First-principles data

formula  symmetry  system  method  result
IrPd  Pmmn, No. 59  SL with (m, n) = (2, 2)  PBE  DOS near EF (about ±0.4 eV) 1.138 states/eV per atom
CoNiSi4  P4/mmm, No. 123  -  PBE  E_f -0.4 eV/atom
CaC2-type BaO2  -  -  PBE  electron effective mass 0.59 mₑ
Ag2InSn  P2/c, No. 13  SL with (m, n) = (2, 2)  PBEsol  DOS near EF (about ±0.4 eV) 0.341 states/eV per atom
MnCoPtNi  P4/mmm, No. 123  -  PBE  density 12.11 g/cm³; mean NN distance 2.539 Å; lattice constant a 3.775 Å; length of lattice vector c 7.074 Å; average nearest-neighbor distance around Mn (CN = 12) 2.616 Å
ordered ZnTe0.5Se0.5  P3m1, No. 156  -  rev-vdW-DF2  directional harmonic mean hole mass ⟨1/mh*⟩⁻¹ 0.189 mₑ
GaSbAl2N2As2  P3m1  1 + 1 superlattice  PBE  V/N 19 Å3/atom
TiSSe  -  sheet, double layer, interlayer rotation 180°, S at the Se top site  LDA  DOS near EF (about ±0.2 eV) 0.255 states/eV per atom
WSe2  -  sheet  r²SCAN  VBM depth below vacuum 5.3 eV
SnZnTe2  -  sheet, bilayer, parallel stacking, Te above a hollow site  r²SCAN+D3(BJ)  lattice constant a 4.272 Å; mean NN distance 2.706 Å; z_max − z_min of the atomic positions 13.49 Å; spacing d between monolayer centers in the bilayer 8.443 Å
ThSiTe  I4/mmm, No. 139  -  LDA  DOS near EF (about ±0.4 eV) 0.296 states/eV per atom
GaSe  -  sheet  HSE06  theoretical lowest direct band-gap energy E_dir 3.070 eV
MnBi2Te4  -  sheet  LDA  largest local spin magnetic moment μ_spin 4.011 μB
AgYF4  R-3m, No. 166  -  PBEsol  density 5.258 g/cm³; mean NN distance 2.265 Å; lattice constant a 3.914 Å; length of lattice vector c 19.48 Å; average nearest-neighbor distance around Ag (CN = 6) 2.511 Å
Ruddlesden–Popper Li2SrTa2O7  I4/mmm, No. 139  -  PBEsol  electron effective mass 0.41 mₑ
ordered Hf0.75Ti0.25  P4/mmm, No. 123  -  LDA  V/N 19 Å3/atom